formula  symmetry  theory  remark  result
NbIr3(111) grown on HfTe2(0001)  -  r2SCAN+rVV10  -  work of separation 1.10 J/m²; shortest distance across 2.66 Å; contact potential 0.603 eV
CaGa on amorphous HfO2  -  r2SCAN  a learned potential made the glass; this method failed a lab check: effective work function on HfO₂  effective work function 3.26 eV
Hf1 O4 Sn1  Cmmm  r2SCAN  -  net moment 0.00 μB/atom
Bi(0001) on Ta2O5(100) (B-type pentoxide structure)  -  r2SCAN+rVV10  -  spacing 2.65 Å
interface of In0.125Ga0.875Sb with AlSb grown on In0.125Ga0.875Sb(110)  -  HSE06+SOC  -  electron barrier from the first layer into the second 0.644 eV; hole barrier from the first layer into the second 0.478 eV; calculated first layer's gap 0.416 eV; calculated second layer's gap 1.54 eV
Pb3O4(100) on Si(111), fit 2  -  r2SCAN+rVV10 with HSE06 band edges  -  valence offset (film less substrate) -1.29 eV; conduction offset (film less substrate) -0.661 eV
Ba2HfS4(001) grown on MgSe(100)  -  r2SCAN+rVV10  -  work of separation 0.445 J/m²; shortest distance across 2.67 Å; interface dipole -0.977 eV
Ag(100)–1L MoSi2N4 interface  -  r2SCAN+rVV10 with HSE06 band edges  this method failed a lab check: a barrier's change between two contacts, against spectra  electron barrier 0.114 eV; hole barrier 2.26 eV